{"compound": "4H-SiC", "space_group": "P63mc", "system": "interstitial Co, 4H polytype, charge +1, spin 1, about C3v symmetry", "method": "DD-PBE0 on HSE06 geometries", "net spin on all the C atoms [electrons]": 0.23, "net spin on all the Co atoms [electrons]": 1.62, "net spin on all the Si atoms [electrons]": 0.15}
{"compound": "quartz (SiO2)", "space_group": "P3_221, #154", "system": "defect pair of a C-on-O substitution and a C-on-O substitution (C_O–C_O), charge -1, spin 1/2, about C1 symmetry", "method": "r2SCAN on HSE06 geometries", "net spin on all the C atoms [electrons]": 0.74, "net spin on all the O atoms [electrons]": 0.12, "net spin on all the Si atoms [electrons]": 0.13}
{"compound": "beta-Si3N4", "space_group": "P63/m", "system": "C on Si's site next to a vacancy of N, charge 0, spin 1/2, on the N site with 3 Si at a mean 1.73 Å, about Cs symmetry", "method": "r2SCAN on HSE06 geometries", "net spin on all the C atoms [electrons]": 0.63, "net spin on all the N atoms [electrons]": 0.24, "net spin on all the Si atoms [electrons]": 0.13}
{"compound": "sinoite (Si2N2O)", "system": "defect pair of a vacant O site and a C-on-N substitution (Va_O–C_N), charge 0, spin 1/2, about C1 symmetry", "method": "r2SCAN on HSE06 geometries", "net spin on all the C atoms [electrons]": 0.77, "net spin on all the N atoms [electrons]": 0.12, "net spin on all the O atoms [electrons]": 0.04, "net spin on all the Si atoms [electrons]": 0.07}
{"compound": "beta-Ga2O3", "space_group": "C2/m", "system": "C on O's site next to N on O's site, charge 0, spin 1/2, on the O site with 3 Ga at a mean 1.87 Å and the O site with 3 Ga at a mean 1.87 Å, about Cs symmetry", "method": "r2SCAN on HSE06 geometries", "remark": "this charge is never the stable one", "net spin on all the C atoms [electrons]": 0.49, "net spin on all the Ga atoms [electrons]": 0.20, "net spin on all the N atoms [electrons]": 0.14, "net spin on all the O atoms [electrons]": 0.17}
{"compound": "diamond cubic Si", "space_group": "Fd-3m", "system": "C on Si's site next to interstitial C, charge 0, spin 1, about D2d symmetry", "method": "r2SCAN on HSE06 geometries", "net spin on all the C atoms [electrons]": 1.21, "net spin on all the Si atoms [electrons]": 0.79}
{"compound": "monoclinic HfO2", "space_group": "P2_1/c, #14", "system": "defect pair of a C-on-O substitution and a C-on-O substitution (C_O–C_O), charge +1, spin 1/2, on the O site with 3 Hf at a mean 2.08 Å and the O site with 3 Hf at a mean 2.08 Å, about C1 symmetry", "method": "HSE06", "net spin on all the C atoms [electrons]": 0.54, "net spin on all the Hf atoms [electrons]": 0.29, "net spin on all the O atoms [electrons]": 0.17}
{"compound": "HfZrO4", "space_group": "Pc", "system": "C on O's site next to a vacancy of O, polar orthorhombic phase, Hf and Zr in alternate (001) planes, charge +1, spin 1/2, on the O site with 2 Hf and 2 Zr at a mean 2.19 Å and the O site with 2 Hf and 2 Zr at a mean 2.19 Å, about C1 symmetry", "method": "HSE06", "remark": "this charge is never the stable one", "net spin on all the C atoms [electrons]": 0.69, "net spin on all the Hf atoms [electrons]": 0.02, "net spin on all the O atoms [electrons]": 0.20, "net spin on all the Zr atoms [electrons]": 0.09}
{"compound": "diamond (C)", "system": "defect pair of a monovacancy and N at a substitutional site (Va_C–N_C), charge -2, spin 1/2, about Cs symmetry", "method": "r2SCAN on HSE06 geometries", "net spin on all the C atoms [electrons]": 0.99, "net spin on all the N atoms [electrons]": 0.01}